Computed values

ilmenite-type MnGeO3 (R-3), -1.2% uniaxial strain along [0001]
functional: GGA-PBEsol
E(ε) − E(0): 0.927 meV atom⁻¹
σ (uniaxial, tension positive): -2.340 GPa

ZrSSe, freestanding sheet, +2% biaxial strain in its plane
functional: GFN1-xTB (tight binding)
E(ε) − E(0): 6.650 meV atom⁻¹
mean normal membrane stress (tension positive): 1.207 N/m

orthorhombic ordered Sn$_{0.5}$Ge$_{0.5}$O$_2$ (Pmn2$_1$), -3% biaxial strain in the (010) plane
functional: rigid-ion Morse (force field)
E(ε) − E(0): 24.46 meV atom⁻¹
average in-plane normal stress (+ tensile, − compressive): -12.59 GPa

rhombohedral FeNiO$_3$ (R$\bar{3}$), +1% biaxial strain in the (10-10) plane
functional: PET-OMat-S (machine-learned potential)
E(ε) − E(0): 1.494 meV atom⁻¹
average in-plane normal stress (+ tensile, − compressive): 2.284 GPa

orthorhombic Ag$_2$Co$_2$AlGaO$_6$ (Pmm2), -1.2% biaxial strain in the (001) plane
functional: CHGNet 0.3.0 (machine-learned potential)
remark: not the ground state; doubtful: it relaxed to a cell whose proportions differ from the given one's by over 8%
E(ε) − E(0): 2.288 meV atom⁻¹
average in-plane normal stress (+ tensile, − compressive): -2.305 GPa

hexagonal MoCrB$_4$ (P6/mmm), +1.5% uniaxial strain along [1-100]
functional: SevenNet-l3i5 (machine-learned potential)
E(ε) − E(0): 2.003 meV atom⁻¹
σ (uniaxial, tension positive): 5.078 GPa

Ga4PAs3 (Amm2), +1.2% uniaxial strain along [100]
functional: SevenNet-l3i5 (machine-learned potential)
E(ε) − E(0): 0.878 meV atom⁻¹
σ (uniaxial, tension positive): 1.028 GPa

orthorhombic CoFe (Cmmm), +2.25% uniaxial strain along [001], other dimensions held
functional: SevenNet-l3i5 (machine-learned potential)
E(ε) − E(0): 6.869 meV atom⁻¹
σ (uniaxial, tension positive): 8.635 GPa

monoclinic ordered Zr$_{0.5}$Ti$_{0.5}$O$_2$ (C2/m), +1.5% biaxial strain in the (010) plane, other dimensions held
functional: r²SCAN
E(ε) − E(0): 7.639 meV atom⁻¹
average in-plane normal stress (+ tensile, − compressive): 5.894 GPa

trigonal ordered Si$_{0.5}$Sn$_{0.5}$ (P3m1), -0.5% biaxial strain in the (0001) plane
functional: GGA-PBE
E(ε) − E(0): 0.602 meV atom⁻¹
average in-plane normal stress (+ tensile, − compressive): -0.691 GPa

trigonal GaBP$_2$ (P3m1), +2% uniaxial strain along [0001]
functional: vdW-DF-C09
E(ε) − E(0): 5.484 meV atom⁻¹
σ (uniaxial, tension positive): 5.400 GPa

Cd3HgSe2Te2 (Pmm2), -1% biaxial strain in the (001) plane
functional: GGA-PBE
E(ε) − E(0): 0.810 meV atom⁻¹
average in-plane normal stress (+ tensile, − compressive): -0.395 GPa

SrPbTi2O6 (P4/mmm), +1.5% biaxial strain in the (001) plane, other dimensions held
functional: revTPSS
E(ε) − E(0): 6.260 meV atom⁻¹
average in-plane normal stress (+ tensile, − compressive): 6.013 GPa

LiSbTe2 (R-3m), -3% biaxial strain in the (0001) plane
functional: GGA-PBE
E(ε) − E(0): 11.76 meV atom⁻¹
average in-plane normal stress (+ tensile, − compressive): -2.269 GPa

Au2SrSnO4 (P-3m1), +3.6% biaxial strain in the (10-10) plane, other dimensions held
functional: SevenNet-l3i5 (machine-learned potential)
E(ε) − E(0): 27.07 meV atom⁻¹
average in-plane normal stress (+ tensile, − compressive): 6.140 GPa

ferroelectric LiTaO$_3$, +1.6% uniaxial strain along [0001], other dimensions held
functional: GGA-PBEsol
E(ε) − E(0): 2.239 meV atom⁻¹
σ (uniaxial, tension positive): 4.232 GPa